monoclinic hafnium oxide, Pd replacing Hf (Pd_Hf), defect charge of -2
functional: r2SCAN
remark: such values missed their lab check, which had only other elements; the frozen core may make Hf's shifts 10 to 20% too large
initial-state ΔBE(Hf 4f) vs. defect-free crystal (single atom at r = 2.9 Å from defect center): -0.31 eV
initial-state ΔBE(Hf 4f) vs. defect-free crystal (single atom at r = 3.1 Å from defect center): -0.31 eV
initial-state Hf 4f core-level binding-energy shift relative to the perfect crystal (single atom 3.5 Å from the defect center, lower value of the 2 inequivalent sites at that distance): -0.59 eV
initial-state chemical shift of the hafnium 4f binding energy, referenced to the perfect lattice, for the atom with the higher value of 2 distinct kinds lying 3.5 Å from the centre of the defect: -0.36 eV
initial-state Hf 4f core-level binding-energy shift relative to the perfect crystal (single atom 3.6 Å from the defect center, lower value of the 2 inequivalent sites at that distance): -0.52 eV
initial-state chemical shift of the hafnium 4f binding energy, referenced to the perfect lattice, for the atom with the higher value of 2 distinct kinds lying 3.6 Å from the centre of the defect: -0.46 eV